{"formula": "C* on Cu(111)", "xc": "rev-vdW-DF2", "minimum bond length from adsorbed-species carbon to surface copper [Å]": 1.83}